We ran B3LYP-D4/C-PCM on the second intermediate in the aqueous cleavage of the Si-H bond of Si(OSiH3)3-H (a cluster model of silicon's native oxide) by H2F3⁻ (3 further explicit waters, etchant at 1 mol/L, associative path; at this point: adduct) and found that its length of the Si–H bond to the leaving group is 1.507 Å. We ran B3LYP-D4/C-PCM on the intermediate in the aqueous oxidation of the Si-H bond of Si(GeH3)F2-H (a cluster model of SiGe) by peracetic acid (3 further explicit waters, etchant at 1 mol/L, multistep oxidation; at this point: adduct) and found that its length of the Si–H bond to the leaving group is 1.484 Å, its Si–O distance to the incoming group is 1.879 Å and its angle between the newly bound group and the leaving group at the reaction center is 81 deg. When the first intermediate in the aqueous cleavage of the Si-H bond of Si(GeH3)(OH)2-H (a cluster model of SiGe) by F⁻ (3 further explicit waters, etchant at 1 mol/L, associative path; at this point: adduct) is calculated with B3LYP-D4/C-PCM, the length of the Si–H bond to the leaving group is 1.491 Å, the Si–F distance to the incoming group is 1.786 Å and the angle between the newly bound group and the leaving group at the reaction center is 88 deg. When the third transition state in the aqueous cleavage of the Si-H bond of SiF3-H by HF (3 further explicit waters, etchant at 1 mol/L, associative path; at this point: Si-H breaks and H transfer) is calculated with B3LYP-D4/C-PCM, the length of the Si–H bond to the leaving group is 1.663 Å and the absolute value of the imaginary frequency is 587 cm-1. When the insertion reaction SiH₂I₂ + SiH₂ → SiH₃SiHI₂ in the gas phase is calculated with ωB97X-D3(BJ), the Si–H bond distance (reacting bond, first reactant) is 1.48 Å, the Mayer bond index for the Si-H bond that reacts in the first reactant is 0.94 and the Si Hirshfeld charge (first reactant) is 0.24 e. We ran ωB97X-D3(BJ) on the reactant complex of the gas-phase reaction MoH2Cp2 + SiF(OSiH3)3 → MoHCp2F + SiH(OSiH3)3 (singlet; second reactant: a molecular model of a fluoride; surface modeled: silica) and found that its Si–H separation for the bond created by the reaction is 3.02 Å and its silicon-hydrogen bond order from Mayer analysis for the bond that the reaction forms is 0.02. When the first intermediate in the aqueous cleavage of the Si-H bond of SiH(SiH3)2-H (a cluster model of silicon) by OH⁻ (2 further explicit waters, etchant at 1 mol/L, associative path; at this point: adduct) is calculated with B3LYP-D4/C-PCM, the length of the Si–H bond to the leaving group is 1.594 Å, the Si–O distance to the incoming group is 1.901 Å and the angle between the newly bound group and the leaving group at the reaction center is 177 deg. When the reactant complex of the gas-phase reaction MoH2Cp2 + cyclo[OSiH2OSiH2OSiH2OSiH2] → MoH(OSiH2OSiH2OSiH2OSiH3)Cp2 (singlet; second reactant: a molecular model of a siloxane ring of four Si; surface modeled: silica) is calculated with ωB97X-D3(BJ), the Si–H separation for the bond created by the reaction is 3.30 Å and the silicon-hydrogen bond order from Mayer analysis for the bond that the reaction forms is 0.00.